Calculated properties

orthorhombic Ti3CoPd2Ge3 (space group Amm2), +2% uniaxial strain along [001] by PBE -> calculated bandgap 0.00 eV
rhombohedral KLiNb2O6 (space group R3m), R3m order with 70% unlike pairs by SevenNet-l3i5 (machine-learned potential) -> highest Γ-point phonon frequency of the simulation cell 883.9 cm⁻¹, ΔE relative to the R3 configuration 189.7 meV per atom
rhombohedral HfZr2Nb2N5 (space group R3m), +1.6% biaxial strain in the (0001) plane by r2SCAN -> calculated bandgap 0.00 eV
orthorhombic In2GaN3 (space group Imm2) by PBEsol -> density ρ 6.747 g/cc, mean nearest-neighbor separation 2.019 Å, a 3.394 Å, length of lattice vector b 10.23 Å, c lattice constant 4.837 Å, average N-site bond length (4 nearest neighbors) 2.091 Å
trigonal TiSnS3Se (space group P3m1), +2.4% biaxial strain in the (0001) plane, other dimensions held by MACE-MPA-0+D3(BJ) (machine-learned potential) (remark: without LO-TO splitting) -> ω_max(Γ) 337 cm⁻¹
trigonal Ca6Sb3Br2Cl (space group P31m) by PBEsol -> effective mass of electrons 0.31 m₀
PtNi3GeSi3 (space group Pm), +1.5% uniaxial strain along [100] by PBEsol -> V/N 13.0 Å³/atom
trigonal MgZnPI (space group P3m1), at 2 GPa by PBE+D3 -> directionally averaged hole effective mass (harmonic mean) 0.535 m₀
MgZnSi2O6 (space group Cm), +1% uniaxial strain along [010] by optB88-vdW -> effective mass of electrons 0.39 m₀
cubic BiScH6 (space group Fm-3m) by PBEsol -> elastic stiffness constant C44 3.54 GPa
WMo6 (space group Fmmm) by PET-OMat-S (machine-learned potential) (remark: without LO-TO splitting) -> ω_max(Γ) 247 cm⁻¹
SnMgGe2N4 (space group Cm) by PBEsol -> directionally averaged hole effective mass (harmonic mean) 0.808 m₀